{"compound": "tetragonal La2HfPt3Ge4", "space_group": "P-4m2", "method": "r²SCAN", "Bader volume averaged over La sites [Å3]": 21.5, "Bader volume averaged over Hf sites [Å3]": 15.4, "Bader volume averaged over Pt sites [Å3]": 24.1, "Bader volume averaged over Ge sites [Å3]": 17.9}
{"compound": "ScRh2Bi", "space_group": "Fm-3m", "method": "r²SCAN", "Bader volume averaged over Sc sites [Å3]": 10.4, "Bader volume averaged over Rh sites [Å3]": 19.6, "Bader volume averaged over Bi sites [Å3]": 20.6}
{"compound": "tetragonal TiCoIrGe", "space_group": "I-4m2", "method": "r²SCAN", "Bader volume averaged over Ti sites [Å3]": 8.8, "Bader volume averaged over Co sites [Å3]": 11.9, "Bader volume averaged over Ir sites [Å3]": 19.0, "Bader volume averaged over Ge sites [Å3]": 13.5}
{"compound": "monoclinic Sr2YWO6", "space_group": "P2_1/c", "method": "r2SCAN+U", "Bader volume averaged over Sr sites [Å3]": 16.5, "Bader volume averaged over Y sites [Å3]": 12.0, "Bader volume averaged over W sites [Å3]": 9.6, "Bader volume averaged over O sites [Å3]": 14.2}
{"compound": "CH3KN2O", "space_group": "Pbca", "method": "r2SCAN+rVV10", "Bader volume averaged over K sites [Å3]": 20.0, "Bader volume averaged over C sites [Å3]": 4.3, "Bader volume averaged over O sites [Å3]": 15.2, "Bader volume averaged over N sites [Å3]": 17.4, "Bader volume averaged over H sites [Å3]": 3.0}
{"compound": "TlNp6O18", "space_group": "P1", "method": "r2SCAN+U", "Bader volume averaged over Tl sites [Å3]": 35.6, "Bader volume averaged over Np sites [Å3]": 14.9, "Bader volume averaged over O sites [Å3]": 16.4}
{"compound": "monoclinic Sr2Fe(CO3)F5", "space_group": "P2_1/c", "method": "r2SCAN+U", "Bader volume averaged over Sr sites [Å3]": 16.7, "Bader volume averaged over Fe sites [Å3]": 7.2, "Bader volume averaged over C sites [Å3]": 3.2, "Bader volume averaged over O sites [Å3]": 15.2, "Bader volume averaged over F sites [Å3]": 14.3}
{"compound": "orthorhombic Mn5Si", "space_group": "Amm2", "method": "r²SCAN", "Bader volume averaged over Mn sites [Å3]": 12.6, "Bader volume averaged over Si sites [Å3]": 16.4}
{"compound": "V6PtAs", "space_group": "Pm-3", "method": "r²SCAN", "Bader volume averaged over V sites [Å3]": 11.1, "Bader volume averaged over Pt sites [Å3]": 22.2, "Bader volume averaged over As sites [Å3]": 19.1}
{"compound": "orthorhombic RbZnScSe3", "space_group": "Cmcm", "method": "r2SCAN+rVV10", "Bader volume averaged over Rb sites [Å3]": 27.4, "Bader volume averaged over Zn sites [Å3]": 13.5, "Bader volume averaged over Sc sites [Å3]": 10.8, "Bader volume averaged over Se sites [Å3]": 34.7}
{"compound": "monoclinic Hf2TaNbC4", "space_group": "P2/m", "method": "r²SCAN", "Bader volume averaged over Hf sites [Å3]": 10.9, "Bader volume averaged over Ta sites [Å3]": 11.0, "Bader volume averaged over Nb sites [Å3]": 11.0, "Bader volume averaged over C sites [Å3]": 12.6}
{"compound": "trigonal Sr2Cu3", "space_group": "P-3m1", "method": "r2SCAN+rVV10", "Bader volume averaged over Sr sites [Å3]": 35.7, "Bader volume averaged over Cu sites [Å3]": 20.3}